Simulation summary

crystal  space group  system  method  remark  result
Mo  Im-3m  W-F pair (W on Mo's site and F off-centre on a vacant Mo site), 108-site supercell, 3.44 Å apart, on lattice sites 2.73 Å apart, sharing no host neighbours, F beside 5 Mo  RPBE on rescaled r2SCAN geometries  the same calculation in r2SCAN missed its lab check on indium's pairs in Cu and Ag; may include binding to the vacancy beside F  binding energy (positive for attraction) -0.049 eV
Pd adatom on free-standing 1H-phase MoS2 monolayer under 4% biaxial tension with a top-face and a bottom-face S vacancy placed as close as possible  -  -  HSE06+rVV10 on r2SCAN+rVV10 geometries  the same calculation in r2SCAN+rVV10 missed its lab check  E_sheet + E_free atom − E_sheet+atom at the most stable site 4.26 eV; transition-state energy for penetration relative to the free atom -3.32 eV; ΔE at the most stable site, relative to an adatom on the defect-free sheet -1.88 eV; energy difference between the penetration transition state and an adatom on the pristine sheet, positive if the transition state is higher -0.94 eV
Al  Fm-3m  interstitial B paired with Cu substituting for Al, 108-site supercell, pair separation 4.41 Å, 1 common host neighbor, B coordinated by 6 Al  RPBE on rescaled r2SCAN geometries  not checked against measurements; may not be converged with the k-mesh  binding energy (positive for attraction) 0.013 eV
Cu  Fm-3m  substitutional Co-S pair (both on Cu sites), separated by 4.39 Å, their lattice sites by 4.37 Å, 2 host atoms adjacent to both, 108-site supercell  RPBE on rescaled r2SCAN geometries  the same calculation in r2SCAN missed its lab check on indium's pairs in Cu and Ag  binding energy (positive for attraction) 0.030 eV
W  Im-3m  pair of oxygen interstitials, 108-site supercell, O–O distance 2.11 Å, 2 shared host neighbors, each O coordinated by 4 W  RPBE on rescaled r2SCAN geometries  not checked against measurements; the interaction reaches far, so further shells and periodic images may matter  binding energy (positive for attraction) 0.669 eV
NiSi  Pnma  H-O pair (interstitial H and O off-centre on a vacant Ni site), MnP type structure, 96-site supercell, 2.68 Å apart, sharing no host neighbours, H beside 3 Ni and 1 Si, O beside 3 Si  PBEsol on rescaled r2SCAN geometries  not checked against measurements; may include binding to the vacancy beside O  binding energy (positive for attraction) 0.031 eV
Cd/GaSe monolayer with one upper-face Se monovacancy (one Cd atom, no substrate)  -  -  HSE06+rVV10 on r2SCAN+rVV10 geometries  the same calculation in r2SCAN+rVV10 missed its lab check; a lower state that displaces an atom of the sheet isn't counted  E_sheet + E_free atom − E_sheet+atom at the most stable site 0.35 eV; ΔE at the most stable site, relative to an adatom on the defect-free sheet -0.17 eV
one Zr adatom on free-standing 1L 1H-MoS2 with one substitutional Re (Re_Mo)  -  -  RPBE on r2SCAN+rVV10 geometries  the same calculation in r2SCAN+rVV10 missed its lab check; a lower state that displaces an atom of the sheet isn't counted  E_sheet + E_free atom − E_sheet+atom at the most stable site 3.16 eV; ΔE at the most stable site, relative to an adatom on the defect-free sheet -0.64 eV
one Fe atom on suspended single-layer 1H-MoSe2 with a vacancy cluster of one Mo plus its six nearest-neighbour Se atoms  -  -  r2SCAN+rVV10  this method missed its lab check; the empty opening is metastable; a lower state that displaces an atom of the sheet isn't counted  E_sheet + E_free atom − E_sheet+atom at the most stable site 5.44 eV; energy relative to bulk Fe at its deepest site -0.56 eV; ΔE at the most stable site, relative to an adatom on the defect-free sheet -3.77 eV
RuAl  Pm-3m  F-O pair (F off-centre on a vacant Ru site and interstitial O), CsCl type structure, 108-site supercell, 4.54 Å apart, sharing no host neighbours, F beside 2 Al, O beside 2 Al and 4 Ru  PBEsol on rescaled r2SCAN geometries  not checked against measurements; may include binding to the vacancy beside F; may not be converged with the k-mesh  binding energy (positive for attraction) 0.051 eV
one Nb atom on free-standing 1H-MoS2 single layer with one column of S (upper and lower) substituted by O  -  -  HSE06+rVV10 on r2SCAN+rVV10 geometries  the same calculation in r2SCAN+rVV10 missed its lab check; a lower state that displaces an atom of the sheet isn't counted  E_sheet + E_free atom − E_sheet+atom at the most stable site 3.48 eV; ΔE at the most stable site, relative to an adatom on the defect-free sheet -0.79 eV
NiAl  Pm-3m  interstitial hydrogen paired with off-centre substitutional oxygen on the nickel site, CsCl-structured host, 108-site supercell, separation 2.09 Å, disjoint first-neighbour shells, local environment of H: 1 Ni and of O: 4 Al, 1 Ni  PBEsol on rescaled r2SCAN geometries  not checked against measurements; the lone H has another site of nearly the same energy; may include binding to the vacancy beside O  binding energy (positive for attraction) 0.197 eV
Ir  Fm-3m  O-S pair (both atoms off-center substitutionals on Ir sites), 108-site cell, pair separation 2.11 Å (lattice sites 2.72 Å apart), no host neighbours in common, CN(O–Ir) = 2, CN(S–Ir) = 4  RPBE on rescaled r2SCAN geometries  the same calculation in r2SCAN missed its lab check on indium's pairs in Cu and Ag; may include binding to the vacancies beside the guests  binding energy (positive for attraction) 0.878 eV
single Hf atom on freestanding 1T-HfS2 monolayer with two S vacancies at nearest sites on opposite faces  -  -  r2SCAN+rVV10  this method missed its lab check; a site away from the opening is lower  E_sheet + E_free atom − E_sheet+atom at the most stable site 5.60 eV; energy relative to bulk Hf at its deepest site 1.09 eV; ΔE at the most stable site, relative to an adatom on the defect-free sheet -0.82 eV
Rh  Fm-3m  C-O interstitial pair, 108-site cell, d(C–O) = 3.33 Å, 1 host neighbor in common, CN(C–Rh) = 6, CN(O–Rh) = 4  RPBE on rescaled r2SCAN geometries  not checked against measurements; may not be converged with the cell's size  binding energy (positive for attraction) -0.131 eV
Ru  P63/mmc  pair of Cu atoms, each substituting for Ru,, supercell size: 96 sites  PBEsol on rescaled r2SCAN geometries  the same calculation in r2SCAN missed its lab check on indium's pairs in Cu and Ag  E_b of the most stable configuration found (E_b > 0 for attraction) 0.231 eV
one Ta atom on free-standing pristine monolayer 1H-MoS2, at 4% biaxial tension  -  -  r2SCAN+rVV10  this method missed its lab check  E_sheet + E_free atom − E_sheet+atom at the most stable site 5.53 eV; energy relative to bulk Ta at its deepest site 2.78 eV
one Li atom on free-standing monolayer 1H-MoS2 with two S vacancies, one in each face and as close as they can be, at 6% biaxial tension  -  -  rev-vdW-DF2 on r2SCAN+rVV10 geometries  the same calculation in r2SCAN+rVV10 missed its lab check  E_sheet + E_free atom − E_sheet+atom at the most stable site 2.78 eV; transition-state energy for penetration relative to the free atom -1.08 eV; ΔE at the most stable site, relative to an adatom on the defect-free sheet -0.23 eV; energy difference between the penetration transition state and an adatom on the pristine sheet, positive if the transition state is higher 1.46 eV
one Mg atom on substrate-free monolayer 1H-MoTe2 with an isolated O_Te point defect in the top Te sublayer  -  -  rev-vdW-DF2 on r2SCAN+rVV10 geometries  the same calculation in r2SCAN+rVV10 missed its lab check  E_sheet + E_free atom − E_sheet+atom at the most stable site 1.12 eV; transition-state energy for penetration relative to the free atom 1.93 eV; ΔE at the most stable site, relative to an adatom on the defect-free sheet -0.84 eV; energy difference between the penetration transition state and an adatom on the pristine sheet, positive if the transition state is higher 2.21 eV
lone indium (In) atom on free-standing monolayer h-BN with an isolated B vacancy, lattice stretched 6% in both in-plane directions  -  -  RPBE on r2SCAN+rVV10 geometries  the same calculation in r2SCAN+rVV10 missed its lab check  E_sheet + E_free atom − E_sheet+atom at the most stable site 5.84 eV; transition-state energy for penetration relative to the free atom -5.82 eV; ΔE at the most stable site, relative to an adatom on the defect-free sheet -5.91 eV; energy difference between the penetration transition state and an adatom on the pristine sheet, positive if the transition state is higher -5.89 eV
Mn adatom on freestanding pristine 1H-WSe2 monolayer, biaxially stretched by 2%  -  -  rev-vdW-DF2 on r2SCAN+rVV10 geometries  the same calculation in r2SCAN+rVV10 missed its lab check  E_sheet + E_free atom − E_sheet+atom at the most stable site 1.16 eV; transition-state energy for penetration relative to the free atom 0.29 eV
Co  Fm-3m  interstitial N paired with Mn substituting for Co, 108-site supercell, pair separation 1.91 Å, 4 common host neighbors, N coordinated by 5 Co  PBEsol on rescaled r2SCAN geometries  not checked against measurements; the functionals find different magnetic states  binding energy (positive for attraction) 0.294 eV
system of one B atom and a single unsupported 1H-WS2 sheet without defects  -  -  RPBE-D3(0) on r2SCAN+rVV10 geometries  barely checked against measurements; a lower state that displaces an atom of the sheet isn't counted  atomic binding energy at the strongest binding site (free-atom reference, exothermic positive) 2.03 eV
single Zr atom on freestanding 1T-HfS2 monolayer with one S vacancy in the top S layer  -  -  RPBE on r2SCAN+rVV10 geometries  the same calculation in r2SCAN+rVV10 missed its lab check; a site away from the opening is lower  E_sheet + E_free atom − E_sheet+atom at the most stable site 5.00 eV; ΔE at the most stable site, relative to an adatom on the defect-free sheet -0.38 eV
Ga adatom on a free-standing 1H-WSe2 monolayer with a nearest-neighbour Se divacancy in the top layer  -  -  rev-vdW-DF2 on r2SCAN+rVV10 geometries  the same calculation in r2SCAN+rVV10 missed its lab check  E_sheet + E_free atom − E_sheet+atom at the most stable site 2.07 eV; transition-state energy for penetration relative to the free atom 1.29 eV; ΔE at the most stable site, relative to an adatom on the defect-free sheet -1.11 eV; energy difference between the penetration transition state and an adatom on the pristine sheet, positive if the transition state is higher 2.25 eV
one Zr atom on free-standing monolayer 1H-MoSe2 with one Mo vacancy  -  -  HSE06+rVV10 on r2SCAN+rVV10 geometries  the same calculation in r2SCAN+rVV10 missed its lab check  E_sheet + E_free atom − E_sheet+atom at the most stable site 13.71 eV; transition-state energy for penetration relative to the free atom -6.84 eV; ΔE at the most stable site, relative to an adatom on the defect-free sheet -11.14 eV; energy difference between the penetration transition state and an adatom on the pristine sheet, positive if the transition state is higher -4.27 eV
single Cd atom on freestanding 1T-ZrS2 monolayer with two S vacancies at nearest sites on opposite faces  -  -  HSE06+rVV10 on r2SCAN+rVV10 geometries  the same calculation in r2SCAN+rVV10 missed its lab check; the empty opening is metastable  E_sheet + E_free atom − E_sheet+atom at the most stable site 1.07 eV; transition-state energy for penetration relative to the free atom 0.49 eV; ΔE at the most stable site, relative to an adatom on the defect-free sheet -0.85 eV; energy difference between the penetration transition state and an adatom on the pristine sheet, positive if the transition state is higher 0.71 eV
single Pb atom on freestanding 1T-TiS2 monolayer with one S vacancy in the top S layer  -  -  HSE06+rVV10 on r2SCAN+rVV10 geometries  the same calculation in r2SCAN+rVV10 missed its lab check  E_sheet + E_free atom − E_sheet+atom at the most stable site 3.06 eV; transition-state energy for penetration relative to the free atom 0.49 eV; ΔE at the most stable site, relative to an adatom on the defect-free sheet -0.04 eV; energy difference between the penetration transition state and an adatom on the pristine sheet, positive if the transition state is higher 3.51 eV
isolated Re atom on substrate-free 1H-MoTe2 single layer with a through-thickness Te divacancy, one Te atom missing from each face at the same lateral site  -  -  RPBE on r2SCAN+rVV10 geometries  the same calculation in r2SCAN+rVV10 missed its lab check  E_sheet + E_free atom − E_sheet+atom at the most stable site 4.75 eV; ΔE at the most stable site, relative to an adatom on the defect-free sheet -4.01 eV
one Mg atom on free-standing monolayer GaSe with one Se vacancy in the upper face  -  -  rev-vdW-DF2 on r2SCAN+rVV10 geometries  the same calculation in r2SCAN+rVV10 missed its lab check; may not be converged; a lower state that displaces an atom of the sheet isn't counted  E_sheet + E_free atom − E_sheet+atom at the most stable site 0.56 eV; ΔE at the most stable site, relative to an adatom on the defect-free sheet -0.36 eV
one Cd atom on suspended single-layer 1H-WSe2 with a vacancy cluster of one W plus its six nearest-neighbour Se atoms  -  -  rev-vdW-DF2 on r2SCAN+rVV10 geometries  the same calculation in r2SCAN+rVV10 missed its lab check; the empty opening is metastable  E_sheet + E_free atom − E_sheet+atom at the most stable site 3.08 eV; ΔE at the most stable site, relative to an adatom on the defect-free sheet -2.92 eV
single Sr atom on freestanding 1T-PtS2 monolayer with two S vacancies at nearest sites on opposite faces  -  -  RPBE on r2SCAN+rVV10 geometries  the same calculation in r2SCAN+rVV10 missed its lab check; the empty opening is metastable  E_sheet + E_free atom − E_sheet+atom at the most stable site 4.04 eV; transition-state energy for penetration relative to the free atom -1.49 eV; ΔE at the most stable site, relative to an adatom on the defect-free sheet -2.13 eV; energy difference between the penetration transition state and an adatom on the pristine sheet, positive if the transition state is higher 0.43 eV